Computed values

crystal & system & functional & remark & result \\
\hline
few-layer MoS$_{2}$ (N = 3) in the AbA CaC AbA configuration & stacking listed bottom to top, anions in uppercase, under an out-of-plane electric field D/ε0, positive pointing up, fixed atomic positions & rev-vdW-DF2 & not checked against measurements & calculated band gap under an applied electric field of -2 V/nm 0.992 eV; calculated band gap under an applied electric field of -1 V/nm 1.053 eV; calculated band gap under an applied electric field of -0.4 V/nm 1.070 eV; calculated band gap under an applied electric field of 0 V/nm 1.074 eV; calculated band gap under an applied electric field of 0.4 V/nm 1.070 eV; calculated band gap under an applied electric field of 1 V/nm 1.053 eV \\
Cl-terminated Si(100)-(2×1), one Cl per dimer atom, after substituting F for 3.4 Cl per nm² & 1.18 nm^2 surface supercell & RPBE//r²SCAN+rVV10 & r2SCAN+rVV10 missed its lab check on level shifts & ΔE$_{vac}$ vs. the unmodified surface (referenced to the potential deep in the slab) 0.22 eV \\
gas-phase reaction ZnCl(NCO) → ZnCl + NCO & - & a collision-limit estimate on ωB97M-V//PBE0-D3(BJ) & not checked against measurements & maximum possible log10 k∞ at 200 °C, k∞ in s⁻¹ -28.2; maximum possible log10 k∞ at 300 °C, k∞ in s⁻¹ -20.2; maximum possible log10 k∞ at 400 °C, k∞ in s⁻¹ -14.5 \\
amorphous InGaZnO4 (cooled at 270 K/ps) & O atom (bonded to 1 In and 3 Zn; 3.60 Å from the defect) at interstitial H (charge -1; as H on metal; nearest metals Zn at 1.6 Å, Ga at 2.4 Å, Ga at 2.6 Å, Zn at 3.3 Å and Zn at 3.4 Å) & LAK on r²SCAN geometries & such values missed their lab check; a learned potential made the glass; usually not the lowest form at this charge; includes a lasting rearrangement of the glass & ¹⁷O C_Q 1.91 MHz \\